With DFT-r2SCAN, we obtain for EuIr2Si2 (space group I4/mmm) an absorptive part of the interband relative permittivity at 0.5 eV of 54, an absorptive part of the interband relative permittivity at 0.75 eV of 43, an absorptive part of the interband relative permittivity at 1 eV of 23, an absorptive part of the interband relative permittivity at 1.25 eV of 21, an absorptive part of the interband relative permittivity at 1.5 eV of 19 and an absorptive part of the interband relative permittivity at 2 eV of 14.

With DFT-r2SCAN, we obtain for Nb2VMo8 (space group P1) an absorptive part of the interband relative permittivity at 0.5 eV of 52, an absorptive part of the interband relative permittivity at 0.75 eV of 39, an absorptive part of the interband relative permittivity at 1 eV of 41, an absorptive part of the interband relative permittivity at 1.25 eV of 38, an absorptive part of the interband relative permittivity at 1.5 eV of 34 and an absorptive part of the interband relative permittivity at 2 eV of 28.

Calculations on Ti2MoSi2 (space group P4/mbm) with DFT-r2SCAN yield an absorptive part of the interband relative permittivity at 0.5 eV of 70, an absorptive part of the interband relative permittivity at 0.75 eV of 48, an absorptive part of the interband relative permittivity at 1 eV of 41, an absorptive part of the interband relative permittivity at 1.25 eV of 31, an absorptive part of the interband relative permittivity at 1.5 eV of 24 and an absorptive part of the interband relative permittivity at 2 eV of 21.

With DFT-r2SCAN, we obtain for Cu2Ag7 (space group I4/mmm) an absorptive part of the interband relative permittivity at 3 eV of 3.6 and an absorptive part of the interband relative permittivity at 5 eV of 4.0.